Simulation summary

Crystal & Symmetry & Theory & Result \\
\hline
Sn$_{2}$AuAg$_{5}$ & Pbam & r²SCAN & density of states at the Fermi level 0.33 per eV per atom \\
NaInF3 & C2/m & r²SCAN shifted to the HSE06 gap & refractive index n at 9° from [100] (λ = 589 nm) 1.53; refractive index along the b axis at 589 nm 1.60; refractive index n for 589 nm light polarised almost normal to the a–b plane 1.68 \\
ordered Hf$_{0.5}$Zr$_{2.5}$N$_{2}$ & C2/m & r²SCAN & Hf 5d contribution to N(E$_{F}$) in states per eV per Hf atom 0.26; Zr 4d contribution to N(E$_{F}$) in states per eV per Zr atom 0.77; N 2p contribution to N(E$_{F}$) in states per eV per N atom 0.10 \\
kagome potassium vanadium antimonide & - & r²SCAN+rVV10 & bulk modulus B$_{0}$ 38 GPa \\
RuCoMnGe & F$\bar{4}$3m & r²SCAN & density of states at the Fermi level 0.34 per eV per atom \\
VSn$_{2}$TlF$_{8}$ & P$\bar{1}$ & r²SCAN+U & net magnetization 0.17 Bohr magnetons per atom \\
Zn$_{5}$CuZr & P4/mmm & r²SCAN & reflectance at a wavelength of 450 nm 44 %; reflectance at a wavelength of 550 nm 47 %; reflectance at a wavelength of 633 nm 41 %; reflectance at a wavelength of 650 nm 41 % \\
Al$_{4}$Cu$_{3}$Rh & P4/mmm & r²SCAN & real part of the dielectric function at 633 nm -11; imaginary relative permittivity (2nk) at 633 nm 25 \\
InAuPtRh & Pmmm & r²SCAN & Rh 4d contribution to N(E$_{F}$) in states per eV per Rh atom 1.62; Pt 5d contribution to N(E$_{F}$) in states per eV per Pt atom 0.71; Au 5d contribution to N(E$_{F}$) in states per eV per Au atom 0.38; In 5s contribution to N(E$_{F}$) in states per eV per In atom 0.13; In 5p contribution to N(E$_{F}$) in states per eV per In atom 0.13 \\
Au$_{6}$PdV & P4/mmm & r²SCAN+SOC & magnetic anisotropy constant K 0.22 MJ/m³; magnetocrystalline energy 0.19 meV per magnetic atom \\
PuHo$_{2}$Cs$_{2}$Se$_{6}$ & C2/m & r²SCAN+rVV10 & atomic volume 34.1 Å³/atom \\
manganese thiochromite & C2/m & r²SCAN & bulk modulus B$_{0}$ 71 GPa \\
C$_{16}$H$_{10}$CdCl$_{2}$N$_{10}$S$_{2}$ & P$\bar{1}$ & r²SCAN+rVV10 & rate of change of the band gap with pressure -158 meV/GPa; theoretical ∂E$_{g}$/∂(ln V) 1.75 eV; theoretical logarithmic volume derivative of the minimum direct bandgap 0.87 eV; bulk modulus (K) 11.0 GPa \\
Ga$_{5}$RhY$_{3}$ & P$\bar{6}$2m & r²SCAN & optical absorption per unit volume of a small spherical particle in water between 400 and 700 nm 12 μm²/μm³; optical absorption per unit volume of a small spherical particle in water between 700 and 1350 nm 5.1 μm²/μm³ \\
Zn$_{3}$AuPd$_{2}$ & P4/mmm & r²SCAN & wavelength of the dip in R(λ) 390 nm; reflectivity at the dip wavelength 36 % \\
BeRb$_{2}$SiTe$_{4}$ & Fddd & r²SCAN+rVV10 & NN Be–Te separation 2.48 Å; NN Si–Te separation 2.50 Å; NN Rb–Te separation 3.82 Å \\